{"formula": "(100)-oriented Si slab with a 2×1 reconstruction and every dimer atom singly terminated by F", "case": "one impact of a neutral 25 eV Kr atom, normal incidence, aimed 0.1 Å from the highest Si atom, on a line passing 0.59 Å from an F 1.5 Å above the top and 0.10 Å from an Si at the top, slab at 0 K", "xc": "r2SCAN+rVV10 on r2SCAN geometries", "remark": "not checked against measurements; one trajectory, not a mean", "net energy change of the relaxed slab plus any departed species at rest, relative to the pristine slab and the free projectile [eV]": 6.52}
{"formula": "bare monoclinic HfO2(-111)", "case": "one impact of a neutral 25 eV N atom, incident along the normal, on a line that passes 0.80 Å from O 1.2 Å below the top and 1.59 Å from Hf 1.2 Å below the top, slab at 0 K", "xc": "PBEsol on r2SCAN geometries", "remark": "not checked against measurements; one trajectory, not a mean", "lasting ΔE: relaxed slab with N and whatever it lost, at rest, minus pristine slab and free N [eV]": -2.48}
{"formula": "Cl/Si0.5Ge0.5(100)-(2×1) at a coverage of 1 Cl per dimer atom", "case": "one impact of a neutral 25 eV Ar atom, θ = 0°, impact point 0.1 Å from the topmost atom, Cl, trajectory 0.10 Å from Cl sitting 2.0 Å above the top and 0.75 Å from top-level Ge, T = 0 K", "xc": "RPBE on r2SCAN geometries", "remark": "not checked against measurements; not converged with the k-mesh; one trajectory, not a mean", "net energy change of the relaxed slab plus any departed species at rest, relative to the pristine slab and the free projectile [eV]": 6.34}